First-principles data

At the LAK level, C<sub>3</sub>GePb<sub>8</sub> [#156] (+0.5% (0001) biaxial strain) shows a N(E) within ~0.4 eV of E<sub>F</sub> of 0.391 states/eV per atom.
At the PET-OMat-S (machine-learned potential) level, Al<sub>4</sub>CoNi<sub>2</sub>Rh [#38] shows a bulk modulus of 166 GPa.
According to DFT-PBEsol, Br<sub>3</sub>KYb [#221] (remark: 4f levels left out) has a VRH shear modulus G of 12.46 GPa, a VRH-averaged elastic modulus E of 32.09 GPa, an elastic stiffness coefficient c<sub>11</sub> of 60.73 GPa, an elastic stiffness coefficient c<sub>12</sub> of 7.45 GPa and an elastic stiffness coefficient c<sub>44</sub> of 7.07 GPa.
At the mBEEF level, C<sub>3</sub>Si<sub>6</sub>Sn [#160] shows a calculated energy gap of 0.00 eV.
According to r²SCAN-L, Cr<sub>2</sub>SSe<sub>2</sub> [#166] has a calculated energy gap of 0.33 eV.
According to DFT (LDA), CoNbPt<sub>2</sub> [#123] has an E<sub>form</sub> of -0.52 eV/atom.
At the MACE-MPA-0+D3(BJ) (machine-learned potential) level, BaB2HfO6 [R-3] shows an elastic stiffness coefficient c<sub>44</sub> of 26.34 GPa, a Poisson's ratio ν<sub>H</sub> in the Hill approximation of 0.312, a longitudinal acoustic velocity (polycrystalline average) of 5.328 km s⁻¹, a transverse elastic wave velocity in the polycrystal of 2.786 km s⁻¹ and a Debye temperature from elastic constants of 393.5 K.
At the DFT-r2SCAN level, Ag<sub>2</sub>Hf<sub>5</sub>Ta [#115] (ε_[001] = -2.4%, uniaxial) shows a length of lattice vector a of 5.464 angstrom, a lattice constant c of 5.272 angstrom, a ρ of 13.60 g/cm3, an average nearest-neighbour interatomic distance of 2.754 angstrom, a shortest bond length from Ta to its first coordination sphere of 2.636 angstrom and a maximum first-shell bond length around tantalum of 3.312 angstrom.
At the DFT-r2SCAN level, Li<sub>2</sub>NbTe<sub>4</sub>V [#187] shows a VRH shear modulus G of 34.75 GPa, a VRH-averaged elastic modulus E of 85.35 GPa, an elastic stiffness coefficient c<sub>11</sub> of 110.7 GPa, an elastic stiffness coefficient c<sub>12</sub> of 30.15 GPa and an elastic stiffness coefficient c<sub>13</sub> of 29.06 GPa.
According to GW (G0W0 from HSE06), HfN<sub>8</sub>Si<sub>5</sub> [#82] ((001) plane strained biaxially by +3%, remaining dimensions unchanged) has a calculated energy gap of 4.94 eV.
According to PET-OMAD-S (machine-learned potential), Mg4In4Al [Cm] has a lowest zone-center optical phonon frequency (negative if imaginary) of 38.63 cm-1.
At the rVV10 level, C5BCl2MnO5 [Fdd2] (at 1 GPa) shows an electron effective mass of 2.06 m₀.
At the DFT-r2SCAN level, Nb<sub>2</sub>O<sub>10</sub>TaV [#8] (under an applied pressure of 4 GPa) shows a calculated smallest direct gap of 1.510 eV.
According to r²SCAN-L, a two-dimensional structure of SeSn<sub>2</sub>Te (strained -2.4% along both in-plane axes) has an energy relative to the unstrained structure of 10.60 meV/atom and an average in-plane stress (tensile positive) of -3.019 N/m.
At the DFT (LDA) level, Pt2FeCo [Imm2] shows a lowest zone-center optical phonon frequency (negative if imaginary) of -66.55 cm-1.
At the MACE-MPA-0 (machine-learned potential) level, CoGeIrSi<sub>3</sub> [#160] (remark: without LO-TO splitting) shows an ω<sub>max</sub>(Γ) of 351 cm-1.